Task: estimate the r2SCAN+rVV10 result for 1T-CrS2.
Answer: shear modulus μ 30.0 GPa, elastic modulus 76.5 GPa, lateral contraction ratio ν 0.27, density 3.73 g/cc, B 51.8 GPa and universal elastic anisotropy index 1.4

Task: estimate the r2SCAN meta-GGA result for CoAu2Zn5 in #139.
Answer: shear modulus μ 36.8 GPa, elastic modulus 100 GPa, lateral contraction ratio ν 0.37, density 11.3 g/cc, B 124 GPa and universal elastic anisotropy index 4.5

Task: estimate the r2SCAN meta-GGA result for Sn3SbF9 in Pbcm.
Answer: shear modulus μ 10.3 GPa, elastic modulus 25.7 GPa, lateral contraction ratio ν 0.25, density 4.75 g/cc, B 16.2 GPa and universal elastic anisotropy index 1.2

Q: What does r2SCAN+U give for BaFe(SeO4)2 in #2?
A: The shear modulus μ is 28.3 GPa, the elastic modulus is 72.1 GPa, the lateral contraction ratio ν is 0.27, the density is 4.75 g/cc, the B is 50.8 GPa and the universal elastic anisotropy index is 0.98.

Task: estimate the r2SCAN+rVV10 result for Cu2CdGeTeSe3 in #8.
Answer: shear modulus μ 23.7 GPa, elastic modulus 63.3 GPa, lateral contraction ratio ν 0.33, density 5.84 g/cc, B 63.4 GPa and universal elastic anisotropy index 0.93

Task: estimate the r2SCAN meta-GGA result for Ag2MgZr2F14 in C2/m.
Answer: shear modulus μ 30.8 GPa, elastic modulus 81.5 GPa, lateral contraction ratio ν 0.32, density 4.20 g/cc, B 72.5 GPa and universal elastic anisotropy index 5.5

Task: estimate the r2SCAN meta-GGA result for Ca6Sn2O in Fm-3m.
Answer: shear modulus μ 39.2 GPa, elastic modulus 90.6 GPa, lateral contraction ratio ν 0.16, density 3.45 g/cc, B 43.8 GPa and universal elastic anisotropy index 0.09

Task: estimate the r2SCAN meta-GGA result for Ba2CuTeO6 in P-1.
Answer: shear modulus μ 43.5 GPa, elastic modulus 113 GPa, lateral contraction ratio ν 0.30, density 6.55 g/cc, B 92.1 GPa and universal elastic anisotropy index 0.72

Task: estimate the r2SCAN meta-GGA result for Mg3NbPt12 in #123.
Answer: shear modulus μ 94.9 GPa, elastic modulus 249 GPa, lateral contraction ratio ν 0.31, density 17 g/cc, B 219 GPa and universal elastic anisotropy index 0.37

Task: estimate the r2SCAN meta-GGA result for Pd6AgAu2 in #12.
Answer: shear modulus μ 45.2 GPa, elastic modulus 124 GPa, lateral contraction ratio ν 0.38, density 13.4 g/cc, B 167 GPa and universal elastic anisotropy index 1.7

Task: estimate the r2SCAN meta-GGA result for CaRhIrGa2 in #129.
Answer: shear modulus μ 31.5 GPa, elastic modulus 87.3 GPa, lateral contraction ratio ν 0.38, density 8.70 g/cc, B 124 GPa and universal elastic anisotropy index 0.22

Q: What does r2SCAN meta-GGA give for NbNiCuIn in F-43m?
A: The shear modulus μ is 54.7 GPa, the elastic modulus is 148 GPa, the lateral contraction ratio ν is 0.35, the density is 9.22 g/cc, the B is 169 GPa and the universal elastic anisotropy index is 1.7.

Task: estimate the r2SCAN+rVV10 result for BiScTe3 in #160.
Answer: shear modulus μ 20.4 GPa, elastic modulus 50.2 GPa, lateral contraction ratio ν 0.23, density 6.55 g/cc, B 30.4 GPa and universal elastic anisotropy index 0.78

Q: What does r2SCAN meta-GGA give for Ti4Bi2P in #140?
A: The shear modulus μ is 53.8 GPa, the elastic modulus is 135 GPa, the lateral contraction ratio ν is 0.25, the density is 7.98 g/cc, the B is 90.0 GPa and the universal elastic anisotropy index is 0.04.

Task: estimate the r2SCAN meta-GGA result for CaMgIn5 in P4/mmm.
Answer: shear modulus μ 16.7 GPa, elastic modulus 43.9 GPa, lateral contraction ratio ν 0.32, density 5.77 g/cc, B 40.0 GPa and universal elastic anisotropy index 0.81

Task: estimate the r2SCAN+rVV10 result for Nb(S2)(P2S6) in #64.
Answer: shear modulus μ 10.9 GPa, elastic modulus 26.4 GPa, lateral contraction ratio ν 0.21, density 2.43 g/cc, B 10.1 GPa and universal elastic anisotropy index 4.7